Calculated properties

| compound | symmetry | case | method | remark | theoretical VBM–CBM gap [eV] |
|---|---|---|---|---|---|
| AlTaO4 | P21/c | - | r2SCAN | - | 4.12 |
| Ce3Ni2B2N3 | I4/mmm | - | HISS | - | 0.00 |
| trigonal Rh$_2$Al$_2$Sn | P-3m1 | - | HSE06 | - | 0.00 |
| monoclinic MgCu$_2$SiSSe$_3$ | Cm | -0.8% biaxial strain in the (001) plane | HSE06 | - | 2.24 |
| tetragonal CrCoPt$_2$ | P4/mmm | +3% biaxial strain in the (001) plane | HSE12s | doubtful: it relaxed to a cell whose proportions differ from the given one's by over 8% | 0.00 |
| tetragonal BaYFe$_2$O$_5$ | P4/mmm | - | HSE06 | not the ground state | 0.00 |
| orthorhombic Al$_5$GaP$_5$As | Pmm2 | +2.25% shear strain between [001] and [010] | r2SCAN | - | 1.68 |
| tetragonal Na$_2$La$_2$SbCl$_5$ | I4/mmm | on the lattice of Na2La2AsCl5 | PBEsol+D3(BJ) | - | 0.00 |
| tetragonal Na$_2$SiMoN$_4$ | I-4 | +1.5% biaxial strain in the (001) plane | PBEsol+DMFT | - | 2.98 |
| trigonal W$_4$SeTe$_7$ | P3m1 | - | vdW-DF2 | - | 0.29 |
| tetragonal Ca$_2$Sr$_2$SiGe | P-4m2 | - | HSE12s | - | 0.80 |
| beta-BiFeO3 | Pnma | at 2 GPa | r2SCAN | not the ground state | 0.20 |
| Nb3MnSi2Sn2 | P-6m2 | - | HSE06 | - | 0.00 |
| trirutile Ta$_2$VO$_6$ | - | +2% biaxial strain in the (100) plane | LDA+U | not the ground state | 0.32 |
| orthorhombic ZrNb$_3$Pt$_8$ | Immm | - | vdW-DF | - | 0.00 |
| orthorhombic LuPdAl | Pnma | +3% uniaxial strain along [001], other dimensions held | HISS | - | 0.00 |